Calculated properties

## (10-10)-oriented 1T-lithium titanium disulfide surface (P-3m1), film 5.9 angstroms in thickness
PBE results
work function: 4.7 eV

## MgZnTe2 (R3m), Ag substituting for Zn (site 1 of 2), 1 in 8
PET-OMat-S (machine-learned potential) results
substitution energy: 0.9 eV

## PdLi2H4 (I4/mmm)
PBE results
volume: 9 Å³/atom

## TaNb2Si6 (C222)
LDA results
density of states within about 0.4 eV of the Fermi level: 0.315 states/eV per atom

## rock-salt HfC (Fm-3m), (110) surface, 9.7 Å film
LDA results
mean distance to the nearest neighbour: 2.201 Å
distance between the film's outermost nuclei: 7.942 Å
shortest distance between two atoms: 2.148 Å

## AlNbO4 (aluminium niobate) (Pbcn), (010) slab, film 5.6 angstroms in thickness
r²SCAN results
electron affinity: 3.4 eV

## (110)-oriented Al2NiCo surface (P4/mmm), film 8.0 angstroms in thickness
RPBE results
work function: 4.7 eV

## AlInS2O (C2)
PBEsol results
density: 4.560 g/cm³
mean distance to the nearest neighbour: 2.158 Å
lattice constant a: 10.21 Å
lattice constant b: 6.101 Å
lattice constant c: 6.314 Å
β of the conventional cell: 124.7 °

## (11-20)-oriented CuCo surface (P-6m2), film 3.7 angstroms in thickness
vdW-DF-cx results
density of states within about 0.2 eV of the Fermi level: 1.170 states/eV per atom
spin polarisation near the Fermi level: -70.46 %
largest spin moment on one atom: 1.954 μB

## Al8NiCoRh2Ru4 (Cmmm)
PBE results
density of states within about 0.4 eV of the Fermi level: 0.433 states/eV per atom

## (0001)-oriented TaGeSi surface (P3_212), film 8.9 angstroms in thickness
PBEsol results
work function: 4.3 eV

## CoNiB2 (Amm2), (010) surface, 5.8 Å film
LDA results
remark: doubtful: it includes the strain energy of another functional's geometry
surface energy: 3.4 J/m2

## alpha-Sr2VO4 (I4/mmm), (001) surface, 19.2 Å film
PBE results
net moment: 0.1 μB/atom

## Ca3GeO (Imma), As dopant on a Ge site, 1 out of 6
PBEsol results
lattice constant a: 6.593 Å
lattice constant b: 9.349 Å
lattice constant c: 6.620 Å
mean distance from the doped site to its 12 nearest neighbours: 3.331 Å
change in volume per atom: -0.437 %

## Fe (iron) (Fm-3m), (111) slab, film 7.9 angstroms in thickness
CHGNet 0.3.0 (machine-learned potential) results
surface energy: 1.3 J/m2
measured: Fe (phase not stated): mean surface energy 1.95 J/m² (solid-vapor surface)

## Mg8As4Br3Cl (R-3m)
PBE+D3 results
energy of formation: -1.0 eV/atom

## (100)-oriented PdPtTi2Si2 surface (Pmn2_1), film 3.8 angstroms in thickness
r²SCAN results
remark: doubtful: the gap is so narrow that the bands may be crossed or inverted
computed smallest direct gap: 0.189 eV

## (001)-oriented face-centered cubic metallic lead surface, film 7.4 angstroms in thickness
WC results
remark: doubtful
density of states within about 0.2 eV of the Fermi level: 0.806 states/eV per atom

## Al3Cu2 (I4/mmm)
LDA results
density of states within about 0.2 eV of the Fermi level: 0.330 states/eV per atom

## AlIn2As3 (I-4m2), neutral As antisite on the In site, 30 atoms per supercell, pure elements as reference
LDA results
remark: doubtful: it includes the strain energy of another functional's geometry
defect formation energy: 1.7 eV

## Ti3CoPd2Ge3 (Amm2), (110) surface, 3.5 Å film
PBE results
density of states within about 0.2 eV of the Fermi level: 0.929 states/eV per atom

## (100)-oriented NiPtSi2 surface (Pmn2_1), film 5.2 angstroms in thickness
PBEsol results
surface energy: 1.8 J/m2

## Mg2C2O3S3 (C2), N substituting for O (3-fold site), 1 in 9
PBE0@PBE results
computed widest gap near the Fermi level: 2.453 eV
computed gap between filled and empty levels: 2.129 eV
net spin moment of the cell: 1 μB
largest spin moment on one atom: 0.189 μB

## PbF4 (lead tetrafluoride) (I4/mmm), sheet, 1-layer-thick film
r2SCAN+D3(BJ) results
remark: doubtful
hole mass (harmonic mean over directions): 1.787 m_e